crystal	symmetry	theory	remark	result
FeOPdTe	P4/nmm	r2SCAN meta-GGA	-	magnetization M 0.00 Bohr magnetons per atom
Ti5MoAl2	I4/mmm	r2SCAN meta-GGA	-	mean atoms-in-molecules (AIM) basin volume for Ti 12.8 Å³; mean atoms-in-molecules (AIM) basin volume for Mo 26.1 Å³; mean atoms-in-molecules (AIM) basin volume for Al 20.6 Å³
BaCaMnS3	Cmcm	HSE06 hybrid DFT	-	calculated smallest valence-to-conduction band separation at the same k-point 2.80 eV
SrCaAuGa	Amm2	r2SCAN meta-GGA	-	width of the photon-energy range with hyperbolic dispersion 0.00 eV; absorptive part ε$_{2}$ of the interband dielectric function averaged from 800 to 2500 nm 26
EuMn$_{2}$P$_{2}$	P$\bar{3}$m1	r2SCAN meta-GGA	-	unscreened Drude plasma energy 1.49 eV; smallest principal value of unscreened ħω_p 0.43 eV; lowest plasmon energy ħω_pl 16.18 eV; fraction of incident sunlight absorbed by an opaque specimen 66 %; luminous transmittance T$_{lum}$ for a 10 nm thin film 44 %; width of the photon-energy range with hyperbolic dispersion 0.00 eV
Co$_{12}$P$_{7}$Ti$_{2}$	P$\bar{6}$	r2SCAN meta-GGA	metallic, and in good metals electrons carry most of the heat	Pugh's ductility index (B/G) 2.07; longitudinal wave velocity 7.23 km/s; S-wave velocity V$_{S}$ 3.92 km/s; Debye-averaged speed of sound 4.38 km/s; Debye temperature θ$_{D}$ 585 K; κ$_{min}$ 1.7 W/(m K)
InIr$_{2}$Mg$_{4}$Sn	P$\bar{6}$m2	r2SCAN meta-GGA	-	Ir 5d projected DOS at the Fermi level (states/eV per Ir atom) 0.68; In 5s projected DOS at the Fermi level (states/eV per In atom) 0.071; In 5p projected DOS at the Fermi level (states/eV per In atom) 0.85; Sn 5s projected DOS at the Fermi level (states/eV per Sn atom) 0.052; Sn 5p projected DOS at the Fermi level (states/eV per Sn atom) 0.77
GeSe$_{3}$TeZr	Cmc2$_{1}$	r2SCAN+rVV10	-	magnitude of C$_{Q}$(Ge) 59.0 MHz; position of the highest-frequency peak in the germanium NQR spectrum 9.83 MHz; principal EFG component V$_{zz}$ at the Te site 26.9 ×10²¹ V/m²; EFG asymmetry parameter η at the Te site 0.13